First-principles data

Compound & System & Method & Remark & ¹⁷O Fermi contact term [MHz] & ¹⁷O hyperfine tensor eigenvalue closest to zero [MHz] & Intermediate-magnitude principal component of the oxygen-17 hyperfine interaction [MHz] & ¹⁷O HFC tensor principal value of greatest magnitude [MHz] \\
\hline
amorphous In-Ga oxide (In:Ga = 1:2) & O atom (neighbours Ga at 2.07 Å (which has 5 O), In at 2.19 Å (5 O), In at 2.24 Å (6 O), In at 2.57 Å (6 O); 1.59 Å from the defect) at an O vacancy (charge +1; the missing O was bonded to 1 In and 2 Ga; nearest metals Ga at 1.7 Å, In at 1.9 Å, Ga at 2.3 Å, In at 2.7 Å and Ga at 3.5 Å) & LAK on r2SCAN geometries & not checked against measurements; a learned potential made the glass; this form is never the stable one in HSE06 & -109 & -96.0 & -97.0 & -133 \\
amorphous indium gallium zinc oxide with an atomic ratio of In:Ga:Zn = 1:3:2 & O atom (neighbours Ga at 1.85 Å (which has 4 O), Ga at 1.86 Å (3 O), In at 2.15 Å (5 O); 3.1 Å from the defect) at an O vacancy holding one H (charge 0; as H on metal; the missing O was bonded to 3 Ga; nearest metals Ga at 1.7 Å, Ga at 2.0 Å, Ga at 2.1 Å, Ga at 3.4 Å and Ga at 3.6 Å) & r²SCAN & not checked against measurements; a learned potential made the glass; this form is never the stable one in HSE06 & -64.0 & -41.0 & -42.0 & -108 \\
amorphous In-Ga-Zn oxide (In:Ga:Zn = 2:1:3) & O atom (neighbours Zn at 1.94 Å (which has 4 O), Zn at 1.98 Å (4 O), Zn at 1.98 Å (4 O), Zn at 2.07 Å (4 O); 2.52 Å from the defect) at interstitial H (charge 0; as H on metal; nearest metals Zn at 1.7 Å, Zn at 1.8 Å, Zn at 2.1 Å, Zn at 3.5 Å and Ga at 3.5 Å) & r²SCAN & a learned potential made the glass; the structure isn't a minimum in HSE06; this form is never the stable one in HSE06 & -15.8 & 6.6 & 6.9 & -61.0 \\
amorphous indium gallium zinc oxide with an atomic ratio of In:Ga:Zn = 3:1:1 & O atom (neighbours Zn at 1.85 Å (which has 4 O), Zn at 1.93 Å (4 O), In at 2.12 Å (6 O); 2.59 Å from the defect) at interstitial H (charge 0; as H on metal; nearest metals Zn at 1.7 Å, In at 1.9 Å, In at 3.4 Å, In at 3.5 Å and Zn at 3.6 Å) & LAK on r2SCAN geometries & a learned potential made the glass; the structure isn't a minimum in HSE06; this form is never the stable one in HSE06 & -34.5 & -13.7 & -13.8 & -76.1 \\
amorphous In-Ga-Zn oxide (In:Ga:Zn = 2:1:2) & O atom (neighbours Ga at 1.84 Å (which has 3 O), In at 2.12 Å (4 O), In at 2.23 Å (6 O); 3.05 Å from the defect) at an O vacancy (charge +1; the missing O was bonded to 2 In, 1 Ga and 1 Zn; nearest metals Ga at 1.8 Å, Zn at 1.9 Å, In at 2.7 Å, In at 2.7 Å and Zn at 3.3 Å) & HSE06 on r2SCAN geometries & not checked against measurements; a learned potential made the glass; this form is never the stable one in HSE06 & -40.6 & -29.2 & -29.4 & -63.1 \\
amorphous InGaZnO4 of low density (4.75 g/cm³) & O atom (neighbours Zn at 1.89 Å (which has 3 O), In at 2.10 Å (4 O), In at 2.13 Å (5 O); 2.67 Å from the defect) at an O vacancy holding two H (charge +1; as H2; the missing O was bonded to 2 In, 1 Ga and 1 Zn; nearest metals Zn at 2.2 Å, Ga at 2.3 Å, In at 2.6 Å, In at 2.6 Å and Ga at 3.2 Å) & LAK on r2SCAN geometries & not checked against measurements; a learned potential made the glass; this form is never the stable one in HSE06 & -60.5 & -50.0 & -50.4 & -81.1 \\
amorphous indium gallium zinc oxide with an atomic ratio of In:Ga:Zn = 3:2:1 & O atom (neighbours Ga at 1.88 Å (which has 4 O), In at 2.30 Å (6 O), In at 2.36 Å (6 O), In at 2.54 Å (6 O); H at 2.13 Å; 2.13 Å from the defect) at interstitial H (charge 0; as H on metal; nearest metals Ga at 1.9 Å, In at 2.4 Å, In at 2.5 Å, In at 2.6 Å and Ga at 2.9 Å) & HSE06 on r2SCAN geometries & a learned potential made the glass; this form is never the stable one in HSE06 & -33.0 & -1.0 & -2.0 & -95.0 \\
amorphous indium gallium zinc oxide with an atomic ratio of In:Ga:Zn = 1:2:1 & O atom (neighbours Ga at 1.83 Å (which has 4 O), Ga at 1.87 Å (4 O), Zn at 1.97 Å (4 O); 2.59 Å from the defect) at interstitial H (charge 0; as H on metal; nearest metals Zn at 1.9 Å, Ga at 2.7 Å, Ga at 3.0 Å, Ga at 3.2 Å and Zn at 3.4 Å) & HSE06 on r2SCAN geometries & a learned potential made the glass; the structure isn't a minimum in HSE06; this form is never the stable one in HSE06 & -32.5 & -26.2 & -26.5 & -44.6 \\
amorphous indium gallium zinc oxide with an atomic ratio of In:Ga:Zn = 1:1:2 & O atom (neighbours Ga at 1.84 Å (which has 4 O), Zn at 1.86 Å (3 O), Zn at 1.95 Å (4 O); 3.68 Å from the defect) at an O vacancy holding one H (charge 0; as H on metal; the missing O was bonded to 1 In, 1 Ga and 2 Zn; nearest metals Ga at 1.8 Å, Zn at 2.3 Å, In at 2.5 Å, Zn at 2.5 Å and Ga at 3.4 Å) & r²SCAN & not checked against measurements; a learned potential made the glass; this form is never the stable one in HSE06 & -39.6 & -25.0 & -25.2 & -68.6 \\
amorphous indium gallium zinc oxide with an atomic ratio of In:Ga:Zn = 5:1:3 & O atom (neighbours Ga at 1.86 Å (which has 4 O), In at 2.09 Å (4 O), In at 2.37 Å (6 O), In at 2.43 Å (6 O); 3.34 Å from the defect) at an O vacancy (charge +1; the missing O was bonded to 4 In; nearest metals In at 2.0 Å, In at 2.4 Å, In at 2.6 Å, In at 2.6 Å and Zn at 3.3 Å) & r²SCAN & not checked against measurements; a learned potential made the glass; it may ionize in a larger cell & -58.3 & -47.0 & -47.2 & -80.8 \\
amorphous GaZnO_x (Ga/Zn = 5/1) & O atom (neighbours Ga at 1.96 Å (which has 4 O), Ga at 1.96 Å (5 O), Ga at 2.01 Å (5 O), Ga at 2.12 Å (4 O); 2.38 Å from the defect) at an O vacancy (charge +1; the missing O was bonded to 2 Ga and 1 Zn; nearest metals Ga at 1.6 Å, Ga at 1.7 Å, Zn at 2.2 Å, Ga at 2.9 Å and Ga at 3.2 Å) & HSE06 on r2SCAN geometries & not checked against measurements; a learned potential made the glass; this form is never the stable one in HSE06 & -158 & -135 & -136 & -202 \\
amorphous indium gallium zinc oxide with an atomic ratio of In:Ga:Zn = 5:1:6 & O atom (neighbours Zn at 2.05 Å (which has 4 O), In at 2.30 Å (5 O), In at 2.33 Å (5 O); H at 0.972 Å; 0.97 Å from the defect) at an O vacancy holding two H (charge +1; as one H on metal and a hydroxyl; the missing O was bonded to 2 In and 1 Ga; nearest metals Ga at 1.9 Å, In at 2.4 Å, In at 2.5 Å, Zn at 3.2 Å and Zn at 3.7 Å) & HSE06 on r2SCAN geometries & not checked against measurements; a learned potential made the glass; this form is never the stable one in HSE06 & -37.0 & -29.0 & -29.2 & -52.8 \\
amorphous Ga2O3 & O atom (neighbours Ga at 1.83 Å (which has 4 O), Ga at 1.87 Å (5 O), Ga at 2.21 Å (5 O); 2.31 Å from the defect) at interstitial H (charge 0; as unbonded H; nearest metals Ga at 2.4 Å, Ga at 2.4 Å, Ga at 2.5 Å, Ga at 2.7 Å and Ga at 3.0 Å) & HSE06 on r2SCAN geometries & a learned potential made the glass; this form is never the stable one in HSE06 & -29.2 & -18.1 & -18.9 & -50.6 \\
amorphous GaZnO_x (Ga/Zn = 1/5) & O atom (neighbours Zn at 1.98 Å (which has 4 O), Zn at 1.99 Å (4 O), Zn at 2.13 Å (4 O), Zn at 2.15 Å (4 O); H at 2.27 Å; 2.27 Å from the defect) at interstitial H (charge 0; as H on metal; nearest metals Zn at 1.7 Å, Zn at 1.8 Å, Zn at 2.4 Å, Zn at 2.7 Å and Zn at 3.4 Å) & LAK on r2SCAN geometries & a learned potential made the glass; the structure isn't a minimum in HSE06; this form is never the stable one in HSE06 & -43.1 & -21.8 & -22.0 & -85.7 \\
amorphous GaZnO_x (Ga/Zn = 1/2) & O atom (neighbours Ga at 1.78 Å (which has 3 O), Zn at 1.93 Å (4 O), Zn at 1.99 Å (4 O); 2.95 Å from the defect) at an O vacancy (charge +1; the missing O was bonded to 2 Ga and 1 Zn; nearest metals Ga at 1.7 Å, Ga at 1.7 Å, Zn at 2.2 Å, Zn at 2.7 Å and Zn at 3.6 Å) & HSE06 on r2SCAN geometries & not checked against measurements; a learned potential made the glass; this form is never the stable one in HSE06 & -19.1 & -7.5 & -7.9 & -41.8 \\
amorphous Ga-Zn oxide (Ga:Zn = 2:1) & O atom (neighbours Ga at 1.87 Å (which has 4 O), Zn at 2.00 Å (4 O), Ga at 2.03 Å (5 O), Zn at 2.04 Å (6 O); 2.36 Å from the defect) at interstitial H (charge 0; as H on metal; nearest metals Zn at 1.7 Å, Ga at 1.9 Å, Ga at 2.6 Å, Zn at 2.8 Å and Ga at 3.4 Å) & r²SCAN & a learned potential made the glass; the structure isn't a minimum in HSE06; this form is never the stable one in HSE06 & -36.5 & -17.5 & -17.8 & -74.4 \\